formula  system  functional  length of the new H-Si bond in the product [Å]
4H-SiC(0001), otherwise H-terminated  reaction NH2* → NH* + H* (decomposition of an adsorbed fragment; the group's H moves to a surface Si atom that is two bonds from its site) at two neighbouring top atoms (Si-NH2 and bare Si), 0.98 nm² cell  r2SCAN+rVV10  1.49